1. Al₂In₃PAs₄ in No. 44: LDA (remark: doubtful: it includes the strain energy of another functional's geometry) E_f -0.32 eV per atom
2. Zn₂AuLa₈ in No. 12: r2SCAN+D3(BJ) E_f -0.27 eV per atom
3. TiNi4 in I4/m: PBEsol E_f -0.32 eV per atom
4. GaFe in No. 166: SevenNet-l3i5 (machine-learned potential) E_f -0.17 eV per atom
5. Nb₄SeS₁₁ in No. 6: LDA (remark: doubtful: it includes the strain energy of another functional's geometry) E_f -1.01 eV per atom
6. Ga₄InP₂Sb₃ in No. 160: PBEsol E_f -0.16 eV per atom
7. LaNiCuSi2 in P4/nmm: optPBE-vdW (remark: doubtful: it includes the strain energy of another functional's geometry) E_f -0.65 eV per atom
8. Hf2SSe3 in Pmn21: PET-OMAD-S+D3(BJ) (machine-learned potential) E_f -1.40 eV per atom
9. SnCd₂Br₆ in No. 12: PET-MAD-S 1.6+D3(BJ) (machine-learned potential) E_f -1.14 eV per atom
10. SnCoFe₇Ta₃ in No. 160: PBEsol E_f -0.19 eV per atom
11. Mn5Ir in P-62m: OFR2 (remark: doubtful: it includes the strain energy of another functional's geometry) E_f -0.03 eV per atom
12. HgMg₃TeSe₃ in No. 160: r2SCAN E_f -1.06 eV per atom
13. CaSrBa₂Se₃S in No. 1: PBEsol E_f -2.06 eV per atom
14. Pb₃InPd₂ in No. 42: r2SCAN E_f -0.27 eV per atom
15. MgCu2SiSSe3 in Cm: PBEsol+D3 (remark: doubtful: it includes the strain energy of another functional's geometry) E_f -0.54 eV per atom
16. Y₂S₃ in No. 62: HSE06 E_f -2.34 eV per atom [measured: Y2S3 (P21/m): formation enthalpy = -1180 kJ/mol (298 K)]
17. In₃Al₂GaP₃Sb₃ in No. 25: PET-MAD-S 1.6 (machine-learned potential) E_f -0.33 eV per atom
18. ZnSnS₂ in No. 8: rev-vdW-DF2 (remark: doubtful: it includes the strain energy of another functional's geometry) E_f -0.56 eV per atom
19. Hf₃Ba₂O₈ in No. 12: AM05 (remark: doubtful: it includes the strain energy of another functional's geometry) E_f -3.41 eV per atom
20. Al₅RhY in No. 123: PBEsol E_f -0.63 eV per atom
21. Ga₂In₂SSe₃ in No. 156: PBEsol+D3(BJ) (remark: doubtful: it includes the strain energy of another functional's geometry) E_f -0.46 eV per atom
22. TaSnPt2Se8 in Pm, sheet, 1 layer: r2SCAN+D3(BJ) E_f -0.43 eV per atom
23. CaCu3Si2Ge2O12 in C2/m: MACE-MPA-0 (machine-learned potential) E_f -1.82 eV per atom
24. SrZn11 in I41/amd: N12 (remark: doubtful: it includes the strain energy of another functional's geometry) E_f -0.14 eV per atom
25. SnNiRhLaAs in No. 129: HSE06 (remark: doubtful: it includes the strain energy of another functional's geometry) E_f -0.97 eV per atom
26. AlInSe₃ in No. 160: LDA E_f -0.66 eV per atom
27. KBr₂ in No. 12: PBEsol E_f -1.30 eV per atom
28. PdLa₃ in No. 62: r2SCAN+SOC E_f -0.44 eV per atom
29. GaNiCoTi in No. 216: PBEsol E_f -0.55 eV per atom
30. AuCs₂H₅ in No. 107: r2SCAN E_f -0.22 eV per atom
31. Ga₂In₃PSb₄ in No. 44: r2SCAN E_f -0.22 eV per atom
32. AlFe₂Si in No. 123: PBEsol E_f -0.56 eV per atom